Simulation summary

Crystal; Symmetry; Case; Functional; Remark; Result; expt.
a free-standing (001) film of 6 cation layers cut from anatase (I41/amd) TiO2; -; 2×2 cell, with 8 H2O taken up on each face per 57 Å² cell; PBEsol on r2SCAN+rVV10 geometries; the same calculation in r2SCAN+rVV10 missed its lab check; "surface energy per unit area (mean of both faces, relative to the crystal and free H2O at 0 K) -0.9 J/m²; E_ads per H2O on the clean slab (negative if exothermic) -0.907 eV"; -
polar o-phase (Pca21) Hf0.5Zr0.5O2 (010) film with 8 layers of metal ions and vacuum on both sides; -; polar axis c, Hf and Zr in alternate planes, in-plane lattice relaxed, with areas as cut, bare; one-shot HSE06 on r2SCAN+rVV10 orbitals and geometries; not checked against measurements; "surface energy per unit area (mean of both faces) 1.8 J/m²; ΔE vs. bulk monoclinic (P21/c) 442.8 meV per cation; parent-crystal ΔE vs. bulk monoclinic (P21/c) 66.1 meV per cation"; -
polar o-phase (Pca21) ZrO2 (001) film with 8 layers of metal ions and vacuum on both sides; -; polar axis c, with 1 × (F⁻ added on the positive face and O replaced by F on the negative face) per 27 Å² cell; r2SCAN on r2SCAN+rVV10 geometries; not checked against measurements; "surface energy per unit area (mean of both faces, relative to the crystal and free HF and H2O at 0 K) 1.0 J/m²; energy above the monoclinic bulk (space group P21/c), with HF and H2O referenced to the free molecules at 0 K 257.1 meV per cation; parent-crystal ΔE vs. bulk monoclinic (P21/c) 50.0 meV per cation; ΔE_vac (P+ surface minus P− surface) -0.94 eV"; -
cubic Nb (niobium); Im-3m, no. 229; (110) face, unreconstructed; RPBE on rescaled PBEsol geometries; not checked against measurements; surface energy per unit area 1.9 J/m²; Nb (Im-3m): mean surface energy 2.1 J/m² (high temperature, near melting point)
polar o-phase (Pca21) HfO2 (100) film with 6 layers of metal ions and vacuum on both sides; -; polar axis c, with 2 × (O added as a peroxide) on each face per 25 Å² cell; r2SCAN+rVV10; not checked against measurements; "surface energy per unit area (mean of both faces, relative to the crystal and free O2 at 0 K) 2.4 J/m²; energy with respect to the bulk monoclinic (P21/c) phase and isolated O2 at 0 K 669.0 meV per cation; parent-crystal ΔE vs. bulk monoclinic (P21/c) 44.8 meV per cation; ΔE_rxn for bare film + O2 → surface peroxide, per O added (negative if exothermic) 0.306 eV; absolute electrostatic potential energy difference between the vacuum regions on either side of the slab 0.00 eV; shift in bulk-based ionization potential from the bare-slab value (averaged over both surfaces) 1.09 eV"; -
cubic NiAl (nickel monoaluminide); Pm-3m, no. 221; (3 3 -1) facet, unreconstructed, vicinal to (110), lowest-energy edge termination in PBEsol at midway chemical potentials, whose least coordinated atom is Al with 7 neighbours, with 0.5 more Al atoms per period than the crystal and its terraces would have; r2SCAN+rVV10 on rescaled PBEsol geometries; not checked against measurements; surface energy per unit area (chemical potentials midway between the pure elements' limits) 2.2 J/m²; -
NiSi2; -; (021) surface, fluorite structure, unreconstructed, terrace ending in a whole Si-Ni-Si layer, vicinal to (111), third lowest-energy edge termination in PBEsol at midway chemical potentials, whose least coordinated atom is Si with 4 neighbours, stoichiometric; r2SCAN+rVV10 on rescaled PBEsol geometries; not checked against measurements; surface energy per unit area 1.8 J/m²; -
free-standing SnO2 in the rutile structure (P42/mnm, (101) slab, thickness = 6 cation layers); -; with 1 × (O added as a peroxide) on each face per 27 Å² cell; LDA on r2SCAN+rVV10 geometries; not checked against measurements; "surface energy per unit area (mean of both faces, relative to the crystal and free O2 at 0 K) 2.0 J/m²; energy relative to bulk rutile (P42/mnm) and isolated O2 at 0 K 576.4 meV per cation; ΔE_rxn for bare film + O2 → surface peroxide, per O added (negative if exothermic) 0.403 eV; absolute electrostatic potential energy difference between the vacuum regions on either side of the slab 0.00 eV"; -